Simulation summary

Crystal & Case & Theory & Remark & ΔE of the transition state vs. lone neutral DB, free H2 and one hole at E_VBM(GaN) [eV] \\
\hline
an N dangling bond (backed by three Ga) near the interface of Si3N4 on the polar faces of GaN & 0.8 Å into the GaN from interface 2, the N face, (000-1), of GaN against Si3N4, total charge +1, reaction: N-H + H on an anion → bare N + H2 & HSE06 & one path at one site in one model; a doubtful saddle; no saddle lies above both ends; a lower spin state wasn't relaxed; not checked against measurements & -0.17 \\